A neutral O vacancy (site 3 of 4) in VNbO4 [P21] (36-atom cell) was studied in r2SCAN, where its electronic DOS in a window of about ±0.4 eV centered on the Fermi energy equals 0.286 states/eV per atom, its electron spin polarization in an energy window around EF equals 77.16 %, its total magnetic moment per cell equals 13.99 μ_B and its maximum local spin moment equals 1.543 μ_B.
Within PBE, marcasite-type ruthenium diarsenide [Pnnm, orthorhombic] (remark: doubtful) is found to have a computed largest energy gap near the Fermi level of 0.517 eV and a computed energy of the lowest unoccupied state relative to the highest occupied state of 0.517 eV. When RuAs2 (Pnnm) is measured, the optical gap is 0.8 eV (300 K, direct, approximate).
Within r²SCAN+D3(BJ), a sheet of δ-gallium selenide (layer number N = 1) is found to have an average nearest-neighbor distance of 2.446 Å, a thickness t measured between outermost atomic centres of 4.756 Å and an a of 3.751 Å.
Within LDA, orthorhombic TiZrSi2 [Pmn2_1, orthorhombic] is found to have an electronic DOS in a window of about ±0.2 eV centered on the Fermi energy of 0.314 states/eV per atom.
Within PBEsol, rhombohedral GeSi3 [R3m, rhombohedral] is found to have an atomic volume of 20.6 Å³ per atom.
A (110) film of SnPbTe2 (approx. thickness: 10 Å, orientation: {100} (parent cubic basis), substitution: Cd for outermost Sn) was studied in r2SCAN, where its electronic DOS in a window of about ±0.2 eV centered on the Fermi energy equals 0.109 states/eV per atom.
Within PBEsol, tetragonal Ni3Pd3FeV [P-4m2, tetragonal] is found to have an atomic volume of 12.5 Å³ per atom.
The (11-20) facet of rhombohedral NbTiCN [R3m, rhombohedral] (film 7.7 angstroms in thickness) was studied in PBE, where its electron work function equals 3.33 eV.
Within PBE, the (10-10) facet of trigonal CrHf2N3 [P-3m1, trigonal] (film 8.2 angstroms in thickness) is found to have a surface energy of 2.44 J m-2.
A sheet of trigonal Ge2Sc2Se5 [P-3m1, trigonal] (2L) was studied in rev-vdW-DF2, where its EA equals 5.10 eV.
monoclinic In2SiGeO7 [Cm, monoclinic] was studied in PBEsol+D3(BJ) (remark: doubtful: it includes the strain energy of another functional's geometry), where its ΔEf equals -1.98 eV per atom.
Within revPBE, the (11-20) facet of hexagonal Ge3C [P-6m2, hexagonal] (film 3.6 angstroms in thickness) (remark: doubtful) is found to have an electronic DOS in a window of about ±0.2 eV centered on the Fermi energy of 0.387 states/eV per atom.
The (010) facet of orthorhombic Ni2GeSi [Pmc2_1, orthorhombic] (film 17.2 angstroms in thickness) was studied in r2SCAN (remark: doubtful: it includes the strain energy of another functional's geometry), where its surface energy equals 2.12 J m-2.
Within r2SCAN, neutral V_Co in orthorhombic Co2Ir [Immm, orthorhombic] (+4.5% biaxial strain in the (010) plane, 24-atom supercell) is found to have an electronic DOS in a window of about ±0.4 eV centered on the Fermi energy of 1.123 states/eV per atom, an electron spin polarization in an energy window around EF of -4.97 %, a total magnetic moment per cell of 2.849 μ_B and a maximum local spin moment of 2.061 μ_B.
A neutral Ru vacancy in Ru3RhAl4 [Im-3m] (32-atom cell) was studied in r2SCAN, where its average nearest-neighbor outward relaxation at the defect site equals 0.031 Å and its displacement d_max of the most displaced host atom equals 0.037 Å.
Within r2SCAN, BiSbSTe2 [Cm] is found to have an atomic volume of 33.0 Å³ per atom.
A sheet of monoclinic BiSbSeTe2 [C2/m, monoclinic] (2L) was studied in PBE+D3, where its mh* (harmonic average over directions) equals 0.333 m_0.
Within r2SCAN, the (001) facet of tetragonal copper(I) sulfide (film 13.0 angstroms in thickness) is found to have an ionization energy of 4.59 eV.
WTaS3Se [P3m1] was studied in r²SCAN+D3(BJ), where its electronic DOS in a window of about ±0.4 eV centered on the Fermi energy equals 0.337 states/eV per atom.
Within PBE, neutral H_i in hexagonal WN (tungsten mononitride) [P6_3/mmc, hexagonal] (36-atom supercell) is found to have an electronic DOS in a window of about ±0.4 eV centered on the Fermi energy of 0.400 states/eV per atom.
triclinic InBi4SbTe9 [P1, triclinic] was studied in PBE+D3(BJ), where its a equals 4.351 Å, its b lattice parameter equals 10.34 Å and its unit-cell parameter c equals 11.46 Å.
Within PBE, Sn_Ge in trigonal GeSi14C [P3m1, trigonal] (1 in every 4 substituted) is found to have an electronic DOS in a window of about ±0.4 eV centered on the Fermi energy of 0.061 states/eV per atom.
Within HSE06, MgZrN2 [R-3m] is found to have a computed band gap Eg of 2.06 eV.
Within HSE03, orthorhombic VReS3Te [Pmn2_1, orthorhombic] is found to have a computed smallest direct gap of 1.068 eV.
N_C in trigonal Nb2C (diniobium carbide) [P-3m1, trigonal] (doped with 25% nitrogen and biaxially strained by -1% in the (0001) plane) was studied in r2SCAN, where its electronic DOS in a window of about ±0.4 eV centered on the Fermi energy equals 0.377 states/eV per atom.
Within PBE, the (11-20) facet of trigonal Pb3SSeTe [P3m1, trigonal] (film 4.3 angstroms in thickness) is found to have an EA of 3.25 eV.
Within r2SCAN, orthorhombic Al4Y [Imma, orthorhombic] is found to have a computed band gap Eg of 0.00 eV.
Neutral V_O (site 2 of 4) in monoclinic Zn2MgO3 [C2/m, monoclinic] (24-atom cell, chemical potentials of the pure elements) was studied in LDA (remark: doubtful: it includes the strain energy of another functional's geometry), where its formation energy equals 5.39 eV.
The (101) facet of defect stannite zinc thiogallate (film 4.7 angstroms in thickness) was studied in HSE06@PBE, where its computed smallest direct gap equals 3.345 eV.
CsCl-type potassium chloride was studied in HSE06@PBE, where its computed smallest direct gap equals 6.307 eV. In the lab, KCl (rock salt, Fm-3m) shows a band gap of 8.7 eV (mostly low-temperature values).
The (100) facet of monoclinic AlMn2Sb [P2_1, monoclinic] (film 4.9 angstroms in thickness) was studied in PBE, where its surface energy equals 0.80 J m-2.
The (010) facet of orthorhombic Mn2PAs [Pmc2_1, orthorhombic] (film 17.7 angstroms in thickness) was studied in AM05, where its net magnetization equals 0.84 Bohr magnetons per atom.